Simulation summary

A C atom (in C6H14O3V; bonded to 3 H and C; one of 4 alike) of the adsorbed product of the step O-H* + VO(OiPr)3 → O-VO(OiPr)2* + iPrOH on (101) surface of α-cristobalite SiO2 with a single-silanol density of 4.9 nm⁻² (θ = 0.61 nm⁻²) was studied in r²SCAN ΔSCF on r²SCAN+rVV10 geometries (remark: its lab check passed, but had no case like this; the product may have lower forms), where its BE(C 1s) relative to E_vac of the surface prior to adsorption (single-line experimental calibration) equals 290.52 eV.